At the PET-OMat-S (machine-learned potential) level, orthorhombic Ba₂Co₂RhAuB₄ (space group C222) shows a Voigt–Reuss–Hill shear modulus of 54.49 GPa, a Hill-averaged Young's modulus of 135.4 GPa, a Poisson's ratio (Hill) of 0.243, a polycrystalline longitudinal elastic wave velocity vl of 4.705 km/s, a polycrystalline shear wave velocity of 2.742 km/s and a θD from the mean sound velocity of 353.2 K.

According to DFT-PBEsol, monoclinic MgGeAs₂O₈ (space group C2/m) has a Voigt–Reuss–Hill shear modulus of 56.16 GPa, a Hill-averaged Young's modulus of 136.9 GPa, a Poisson's ratio (Hill) of 0.219, a polycrystalline longitudinal elastic wave velocity vl of 5.850 km/s and a polycrystalline shear wave velocity of 3.511 km/s.

According to PET-MAD-S 1.6 (machine-learned potential), rhombohedral Zr₂GaC (space group R3m) has a Voigt–Reuss–Hill shear modulus of 83.62 GPa, a Hill-averaged Young's modulus of 203.7 GPa, an elastic tensor component C11 of 255.4 GPa, an elastic tensor component C12 of 66.31 GPa, an elastic tensor component C13 of 53.60 GPa and an elastic tensor component C33 of 229.2 GPa.

According to DFT-PBEsol, tetragonal Cu₂TlGaSe₄ (space group I-4) has a Voigt–Reuss–Hill shear modulus of 23.47 GPa, a Hill-averaged Young's modulus of 62.61 GPa, a frequency of the highest optical mode at Γ in the computed cell of 226.3 cm⁻¹, a ΔE_mix vs. I-42d CuGaSe₂ and I-42d CuTlSe₂ of 8.058 meV atom⁻¹, a Poisson's ratio (Hill) of 0.334 and a polycrystalline longitudinal elastic wave velocity vl of 3.836 km/s.

At the PET-OMat-S (machine-learned potential) level, hexagonal HfNiAs (space group P6₃/mmc) shows a Voigt–Reuss–Hill shear modulus of 71.09 GPa, a Hill-averaged Young's modulus of 185.8 GPa, an elastic tensor component C11 of 281.2 GPa, an elastic tensor component C12 of 165.4 GPa, an elastic tensor component C13 of 92.40 GPa and an elastic tensor component C33 of 214.6 GPa.

At the MACE-MPA-0 (machine-learned potential) level, rhombohedral Sr₂CN₂O (space group R-3m) shows a Voigt–Reuss–Hill shear modulus of 18.58 GPa, a Hill-averaged Young's modulus of 51.05 GPa, an elastic tensor component C11 of 99.49 GPa, an elastic tensor component C12 of 48.40 GPa, an elastic tensor component C13 of 48.21 GPa and an elastic tensor component C33 of 120.3 GPa.

According to DFT (r2SCAN), tetragonal Ca₂MoSeO₈ (space group I-4) has a Voigt–Reuss–Hill shear modulus of 43.23 GPa, a Hill-averaged Young's modulus of 111.6 GPa, a frequency of the highest optical mode at Γ in the computed cell of 895.4 cm⁻¹, a ΔE_mix vs. I41/a CaMoO₄ and I41/a CaSeO₄ of -2.557 meV atom⁻¹, a Poisson's ratio (Hill) of 0.290 and a polycrystalline longitudinal elastic wave velocity vl of 5.930 km/s.

At the rVV10 level, monoclinic Tl₃TeCl (space group C2/m) shows a Voigt–Reuss–Hill shear modulus of 3.32 GPa, a Hill-averaged Young's modulus of 9.46 GPa and a Poisson's ratio (Hill) of 0.423.

According to PET-MAD-S 1.6 (machine-learned potential), rhombohedral Sc₂SbS (space group R3m) has a Voigt–Reuss–Hill shear modulus of 41.56 GPa, a Hill-averaged Young's modulus of 104.6 GPa, an elastic tensor component C11 of 116.5 GPa, an elastic tensor component C12 of 29.20 GPa, an elastic tensor component C13 of 55.49 GPa and an elastic tensor component C33 of 154.8 GPa.

At the EAM (force field) level, trigonal Cu₂Pt₃ (space group P-3m1) shows a Voigt–Reuss–Hill shear modulus of 31.62 GPa, a Hill-averaged Young's modulus of 90.21 GPa, an elastic tensor component C11 of 248.6 GPa, an elastic tensor component C12 of 214.8 GPa, an elastic tensor component C13 of 159.2 GPa and an elastic tensor component C33 of 277.1 GPa.

At the SevenNet-0 (machine-learned potential) level, hexagonal Ti₄AuZnC₂ (space group P-6m2) shows a Voigt–Reuss–Hill shear modulus of 54.88 GPa, a Hill-averaged Young's modulus of 141.9 GPa, an elastic tensor component C11 of 199.5 GPa, an elastic tensor component C12 of 75.38 GPa, an elastic tensor component C13 of 76.54 GPa and an elastic tensor component C33 of 175.3 GPa.

According to PET-OMAD-S (machine-learned potential), rhombohedral NaSr₂AgCl₆ (space group R3) has a Voigt–Reuss–Hill shear modulus of 6.45 GPa, a Hill-averaged Young's modulus of 17.95 GPa, an elastic tensor component C11 of 37.50 GPa, an elastic tensor component C12 of 26.83 GPa, an elastic tensor component C13 of 22.89 GPa and an elastic tensor component C33 of 30.02 GPa.

At the PET-OMAD-S (machine-learned potential) level, tetragonal V₃TaRu₂ (space group P4/mmm) shows a Voigt–Reuss–Hill shear modulus of 77.99 GPa, a Hill-averaged Young's modulus of 209.7 GPa, an elastic tensor component C11 of 312.7 GPa, an elastic tensor component C12 of 192.7 GPa, an elastic tensor component C13 of 170.2 GPa and an elastic tensor component C33 of 334.2 GPa.

At the MACE-MPA-0 (machine-learned potential) level, hexagonal LaAu₃Cu₂ (space group P6/mmm) shows a Voigt–Reuss–Hill shear modulus of 32.07 GPa, a Hill-averaged Young's modulus of 86.55 GPa, an elastic tensor component C11 of 137.8 GPa, an elastic tensor component C12 of 75.58 GPa, an elastic tensor component C13 of 73.87 GPa and an elastic tensor component C33 of 139.3 GPa.

At the DFT-PBEsol level, Cu2TlAlOSe3 (space group P1) shows a Voigt–Reuss–Hill shear modulus of 19.05 GPa, a Hill-averaged Young's modulus of 52.31 GPa, a Poisson's ratio (Hill) of 0.373, a polycrystalline longitudinal elastic wave velocity vl of 3.845 km/s, a polycrystalline shear wave velocity of 1.732 km/s and a θD from the mean sound velocity of 214.3 K.

According to PET-OMAD-S (machine-learned potential), Ba2Sr2Ca4Si3Ge (space group I4mm) has a Voigt–Reuss–Hill shear modulus of 17.25 GPa, a Hill-averaged Young's modulus of 43.58 GPa, an elastic tensor component C11 of 53.56 GPa, an elastic tensor component C12 of 10.28 GPa, an elastic tensor component C13 of 23.46 GPa and an elastic tensor component C33 of 58.14 GPa.